Calculated properties

r²SCAN+rVV10 predicts that Ba7SbSe5 (Cmcm) has an elastic stiffness constant C11 of 62.7 GPa, an elastic stiffness constant C12 of 26.7 GPa, an elastic stiffness constant C13 of 19.4 GPa, an elastic stiffness constant C22 of 50.5 GPa, an elastic stiffness constant C23 of 23.4 GPa and an elastic stiffness constant C33 of 54.8 GPa.
r²SCAN predicts that Sc₃MgPd₂ (P4/mmm) has an elastic stiffness constant C11 of 140 GPa, an elastic stiffness constant C12 of 74.3 GPa, an elastic stiffness constant C13 of 58.6 GPa, an elastic stiffness constant C33 of 85.2 GPa, an elastic stiffness constant C44 of 44.6 GPa and an elastic stiffness constant C66 of 42.4 GPa.
r²SCAN gives Eu5Pd2 (C2/c) an elastic stiffness constant C44 of 18.1 GPa, an elastic stiffness constant C55 of 18.5 GPa, an elastic stiffness constant C66 of 8.7 GPa, an elastic stiffness constant C15 of 0.2 GPa, an elastic stiffness constant C25 of -1.3 GPa and an elastic stiffness constant C35 of 0.0 GPa.
r²SCAN gives YbCu₂Ge₂ (I4/mmm) an elastic stiffness constant C11 of 173 GPa, an elastic stiffness constant C12 of 32.9 GPa, an elastic stiffness constant C13 of 75.2 GPa, an elastic stiffness constant C33 of 168 GPa, an elastic stiffness constant C44 of 52.5 GPa and an elastic stiffness constant C66 of 38.4 GPa.
r²SCAN gives CaAgSi (Imm2) an elastic stiffness constant C44 of 38.8 GPa, an elastic stiffness constant C55 of 55.1 GPa and an elastic stiffness constant C66 of 33.2 GPa.
r²SCAN predicts that Rb₂PbO₃ (Pnma) has an elastic stiffness constant C44 of 13.3 GPa, an elastic stiffness constant C55 of 24.4 GPa and an elastic stiffness constant C66 of 9.9 GPa.
r²SCAN+U predicts that CaLaCrTiO₆ (Pc) has an elastic stiffness constant C44 of 110 GPa, an elastic stiffness constant C55 of 104 GPa, an elastic stiffness constant C66 of 105 GPa, an elastic stiffness constant C15 of 2.4 GPa, an elastic stiffness constant C25 of 3.5 GPa and an elastic stiffness constant C35 of -6.2 GPa.
r²SCAN gives KSH (P2₁/m) an elastic stiffness constant C46 of 1.3 GPa.
r²SCAN+U predicts that NiMnO₂F₂ (P2/c) has an elastic stiffness constant C11 of 199 GPa, an elastic stiffness constant C12 of 119 GPa, an elastic stiffness constant C13 of 109 GPa, an elastic stiffness constant C22 of 246 GPa, an elastic stiffness constant C23 of 98.2 GPa and an elastic stiffness constant C33 of 312 GPa.
r²SCAN gives Sc₂NiAu (P4/mmm) an elastic stiffness constant C11 of 162 GPa, an elastic stiffness constant C12 of 85.4 GPa, an elastic stiffness constant C13 of 97.7 GPa, an elastic stiffness constant C33 of 157 GPa, an elastic stiffness constant C44 of 45.1 GPa and an elastic stiffness constant C66 of 42.9 GPa.
r²SCAN+rVV10 gives C₁₆H₁₆Cl₂N₄O₆ (P1̄) an elastic stiffness constant C45 of -5.0 GPa, an elastic stiffness constant C46 of -0.5 GPa and an elastic stiffness constant C56 of 1.9 GPa.
r²SCAN gives La2Pd4AlGe3 (P-4m2) an elastic stiffness constant C11 of 174 GPa, an elastic stiffness constant C12 of 68.7 GPa, an elastic stiffness constant C13 of 101 GPa, an elastic stiffness constant C33 of 158 GPa, an elastic stiffness constant C44 of 51.5 GPa and an elastic stiffness constant C66 of 22.9 GPa.
r²SCAN+U gives Ca₂NiPtO₆ (P2₁/c) an elastic stiffness constant C44 of 82.6 GPa, an elastic stiffness constant C55 of 59.2 GPa, an elastic stiffness constant C66 of 43.8 GPa, an elastic stiffness constant C15 of 4.4 GPa, an elastic stiffness constant C25 of 2.4 GPa and an elastic stiffness constant C35 of -1.1 GPa.
r²SCAN predicts that fergusonite YNbO4 (C2/c) has an elastic stiffness constant C46 of -0.4 GPa.
r²SCAN gives Sc₂MgCu₂ (P4/mbm) an elastic stiffness constant C11 of 112 GPa, an elastic stiffness constant C12 of 68.1 GPa, an elastic stiffness constant C13 of 62.3 GPa, an elastic stiffness constant C33 of 104 GPa, an elastic stiffness constant C44 of 17.3 GPa and an elastic stiffness constant C66 of 31.0 GPa.
r²SCAN gives LaIr₂Al₂ (I4/mmm) an elastic stiffness constant C11 of 178 GPa, an elastic stiffness constant C12 of 92.3 GPa, an elastic stiffness constant C13 of 126 GPa, an elastic stiffness constant C33 of 195 GPa, an elastic stiffness constant C44 of 28.6 GPa and an elastic stiffness constant C66 of 14.1 GPa.